BaSrHf₂O₆ (space group Cmmm, #65)
functional: vdW-DF-cx
volume per atom: 14.2 Å³/atom

SnGe (space group F-43m)
functional: PET-OMAD-S (machine-learned potential)
volume per atom: 28.5 Å³/atom